First-principles data

DFT (r2SCAN) run on PtAl (space group P2₁3, cubic), freestanding [110]-oriented nanowire, 0.61 nm in diameter,, modeled as a periodic Al₇Pt₇ cell of 14 atoms (remark: not checked against measurements; partly reconstructed from the ideal cut) finished: formation energy per atom relative to the parent bulk crystal at 0 K = 1.120 eV atom⁻¹, (E − E_bulk)/A at 0 K (A the nominal surface area) = 1.89 J/m2
PBEsol on rescaled r²SCAN geometries run on CoSi₂ (space group Fm-3m, cubic), suspended (111)-oriented film, 0.31 nm in thickness,, 3 atomic layers thick, Si surface and Co subsurface layers on each side, 0.77 Å apart before relaxation (remark: not checked against measurements) finished: formation energy per atom relative to the parent bulk crystal at 0 K = 0.826 eV atom⁻¹, (E − E_bulk)/A at 0 K (A the nominal surface area) = 1.62 J/m2